Simulation summary

According to PBEsol, InAl2GaAs2Sb2 (Pm) (remark: doubtful: the gap is so narrow that the bands may be crossed or inverted) has a calculated band-gap energy of 0.05 eV.
At the r²SCAN level, LaPdSi (P-6m2) (uniaxial [1-100] strain of +1.2%) shows a DOS within ~0.2 eV of E_F of 0.705 states/eV per atom, an average Fermi velocity of 4.032 10⁵ m/s, an E(ε) − E(0) of 0.905 meV atom⁻¹ and a uniaxial stress (tension positive) of 0.993 GPa.
At the PBEsol level, Lu3GaInN5 (Imm2) shows a heat of formation of -1.07 eV per atom.
At the HSE06 level, YSc2In3S6 (C2/m) shows a calculated band-gap energy of 1.07 eV.
At the GW (G₀W₀@HSE06) level, LaScTa2O8 (C2) shows a calculated band-gap energy of 5.93 eV.
According to LDA, RbAlSi (P6_3/mmc) has a calculated direct gap E_g,dir of 0.517 eV.
According to LDA, magnesium cyanamide (R-3m) (sheared by +0.75% between the [11-20] and [1-100] axes) has a mean clamped-ion dielectric constant of 3.363 and a directionally averaged long-wavelength refractive index of 1.834.
According to LDA, beryllium telluride (F-43m) has a heat of formation of -0.36 eV per atom.
According to PET-OMAD-S (machine-learned potential), La2GeSi (Amm2) has a softest optical mode frequency at q = 0 (negative if unstable) of 90.30 cm⁻¹.
According to PET-MAD-S 1.6+D3(BJ) (machine-learned potential), SrRu2O6 (P-31m) (under biaxial strain of -4.5% in the (0001) plane) has an average volume per atom of 13.0 A^3/atom.
At the r²SCANh+SOC level, Hg2BeSeTe2 (Imm2) (at a pressure of 3 GPa) shows a calculated direct gap E_g,dir of 0.663 eV.
At the r²SCAN+SOC level, CrPt4 (I4/m) (remark: not the ground state) shows a net magnetization of 0.59 Bohr magnetons per atom.
At the PBEsol level, Sr2CaI6 (P-62m) (remark: doubtful) shows a harmonic average of the effective mass of holes over crystal directions of 0.780 m0.
According to PET-OMat-S+D3(BJ) (machine-learned potential), Sn2PtS3Se3 (P3m1) (uniaxial [0001] strain of +1.2%) has an E(ε) − E(0) of 0.298 meV atom⁻¹ and a uniaxial stress (tension positive) of 0.353 GPa.
According to LDA, InGa3N4 (R3m) has a heat of formation of -0.59 eV per atom.
At the optB86b-vdW level, HfAg2 (P6/mmm) shows a DOS within ~0.2 eV of E_F of 0.619 states/eV per atom and an average Fermi velocity of 5.237 10⁵ m/s.